Computed values

## RhSi in Pnma, iron diffusion by exchange with a vacancy, substitutional on the Rh site, paired with a Rh vacancy, b < a < c setting
RPBE on r2SCAN geometries results
local magnetic moment on Fe in the transition state: 1.38 μ_B